| compound | space group | case | functional | remark | result |
|---|---|---|---|---|---|
| neutral Co atom interacting with a neutral Rb atom in vacuum | - | energies in the center-of-mass system, classical scattering by the repulsive branch of the lowest state identified | scalar-relativistic LDA | not checked against measurements | transport cross section at 100 eV 3.63 Å²; transport cross section at 300 eV 2.33 Å²; transport cross section at 1000 eV 1.32 Å²; transport cross section at 3000 eV 0.675 Å² |
| amorphous InGaZnO₄ generated with a cooling rate of 3 K/ps | - | Ga atom (bonded to 5 O; 3.94 Å from the defect) at interstitial H (charge -1; as a hydroxyl; nearest metals Zn at 2.5 Å, Ga at 2.7 Å, Ga at 2.8 Å, Zn at 2.8 Å and In at 2.9 Å) | DFT (r2SCAN) | such values missed their lab check; a learned potential made the glass; metals trap two of the electrons, and in HSE06 such forms are almost never as stable as charge +1 | NQCC C_Q for Ga-71 21.4 MHz; electric-field-gradient (EFG) asymmetry η 0.76 |
| wurtzite AlN alloyed with Ca and Ti at 16.7% and 16.7% of the cation sites, respectively | - | (0001) layer biaxially strained by 0%, one Al₃₂Ca₈Ti₈N₄₈ quasirandom cell, no configurational averaging | DFT (PBEsol) | the same calculation in r2SCAN+rVV10 missed its lab check | kt^2 8.9 % |
| C at the coincidence-site-lattice interface Ir(111)/bcc Ta(110) | - | 1 solute per 0.77 nm², 6:5 surface unit cell match, twist angle 19.5°, Ta strain 0.8% and -1.3% | DFT (r2SCAN) | this method missed its lab check; an idealized interface, with no sites tried inside the Ta; the conductor would break within itself first | free-surface minus interface segregation energy per solute atom (Rice-Wang, negative = embrittling), with the solute on the Ir fracture surface 0.30 eV; ΔW_sep (solute on the Ir fracture surface) 0.06 J/m2 |
| otherwise H-terminated Ge(110) | - | reaction SiCl2(g) → SiCl2* (addition to dangling bonds; the Si atom bridges the two sites) at two bonded surface atoms (bare Ge and bare Ge), surface cell area 1.36 nm² | r2SCAN+rVV10 | this method missed its lab check on barriers; no saddle was found | activation barrier relative to the start of the reaction pathway 0.00 eV |
| N incorporated in place of trivalent Si (bonded to three Si) near the interface of the HfO₂/Si(001) stack | - | 0.7 Å inside the Si from interface 2, where its bottom (001) surface meets HfO₂ | hybrid DFT (HSE06) | one site in one model; not checked against measurements | passivation reaction energy (negative if exothermic) exchanging atoms with N2 molecules and Si (Fermi level at mid-gap of Si) -0.48 eV |
| Mo | Im3̄m | Ar solute substituting for Mo at the screw dislocation with Burgers vector 1/2⟨111⟩, b = 1/2⟨111⟩, ξ ∥ ⟨111⟩, defect repeated periodically every 8.1 Å along the line | r2SCAN on PBEsol geometries | this method missed its lab check in other metals | defect–dislocation interaction energy, with attraction counted as positive 1.61 eV |
| w-AlN | - | nitrogen vacancy (V_{N}), charge +2, spin 1/2, about C3v symmetry, nucleus: Al with 3 N at 1.83 to 1.84 Å, with the most spin, mean of 3 alike | r2SCAN on HSE06 geometries | - | ²⁷Al quadrupolar coupling constant 23.0 MHz; Voronoi spin population of the atom 0.196 electrons |
| gas-phase reaction ZrCp2Cl2 → ZrCp2Cl + Cl | - | - | a collision-limit estimate on ωB97M-V//PBE0-D3(BJ) with Lindemann falloff | not checked against measurements | log10 of the upper limit to the rate constant in s⁻¹ at 300 °C in 100 Pa of N₂ -21.4 |
| gaseous VBr4 | - | name: vanadium tetrabromide | ωB97M-V//ωB97X-D3(BJ) | - | V 3d weight in the excess-electron MO of the relaxed anion 72 %; Br 4p weight in the excess-electron MO of the relaxed anion 26 %; r.m.s. radius of the attached electron's orbital in the geometry-optimised anion 1.5 angstrom |
| pristine W(100) | - | one impact of a neutral 25 eV He atom, incidence along the surface normal, impact parameter 1.19 Å with respect to first-layer W and 1.11 Å with respect to W at 1.5 Å depth, surface temperature 0 K, depth counted downward from the top host atom | r2SCAN molecular dynamics | one trajectory, not a mean | instantaneous separation r between the projectile and its nearest neighbour at 0.4 fs 3.48 angstrom; instantaneous separation r between the projectile and its nearest neighbour at 2.2 fs 2.88 angstrom; instantaneous separation r between the projectile and its nearest neighbour at 4.1 fs 2.30 angstrom; instantaneous separation r between the projectile and its nearest neighbour at 6 fs 1.78 angstrom; instantaneous separation r between the projectile and its nearest neighbour at 8 fs 1.38 angstrom; instantaneous separation r between the projectile and its nearest neighbour at 10.2 fs 1.37 angstrom |
| gaseous IrFCl⁺ | - | quintet, cation of: chlorofluoroiridium | B2GP-PLYP-D3(BJ)//ωB97X-D3(BJ) | the triplet is spin-contaminated, so the true gap may differ much | electronic energy difference (triplet minus quintet) 0.36 eV |
| P63mc GaN containing 1.2×10²¹ cm⁻³ of Te_N substitutional defects (2.78% of N sites) | - | periodic neutral impurities, r2SCAN lattice of the undoped host, spin-orbit coupling neglected | LAK on r2SCAN geometries | not checked against measurements; the valence band edge is ill-defined | theoretical center of gravity of the in-gap impurity band relative to the valence-band maximum 0.10 eV; theoretical E_min − E_VBM for the impurity band in the gap -0.04 eV; theoretical energy above the VBM of the top of the impurity band in the bandgap 0.29 eV; fractional occupation of the impurity band in the band gap 100 %; dopant (Te) contribution to the in-gap defect band 25 %; weight of the in-gap impurity band on the neighbors of Te 9 % |
| amorphous Si3N4 with 4.3 NH2 and 4.3 NH per nm² | - | etch step (*N)SiF3 + HCl(g) → *NH + SiClF3(g) (HCl breaking the last Si-N back bond; once the site has reacted with 2 HF), at the Si that starts bonded to F at 1.58, F at 1.58, F at 1.58 and N at 1.67 Å, whose 1.67 Å bond breaks, 1.16 nm² cell | r2SCAN+rVV10 | its edge-sharing tetrahedra may be unusually reactive; one patch of a glass that a learned potential made; one site of one small amorphous model; the surface is metastable, as it has a lower form | zero-point correction ΔE_ZPE to the energy of reaction from isolated reactants to isolated products 0.11 eV |
| perovskite-type SrTiO₃ co-doped on the Sr sublattice with 1 Bi and 1 Li per 4 formula units | - | lowest in energy of the configurations tested, no applied stress, space group Pm, referred to pseudocubic axes a ≤ b ≤ c | DFT-LDA | not checked against measurements; the cell is polar, so this may be a frozen ferroelectric's response; omits the quantum motion that keeps real SrTiO3 non-polar; includes local shifts around the defects | ionic polarization P_ion (nominal charges) 40.0 μC/cm² |
| the gas-phase dissociative ionization e⁻ + HfCl3(NEtMe) → HfCl2(NEtMe)⁺ (rearranged) + Cl + 2 e⁻ | - | - | PBE0-D3(BJ)//ωB97X-D3(BJ) | not checked against measurements | minimum energy thermochemically required for the reaction at 0 K 11.66 eV |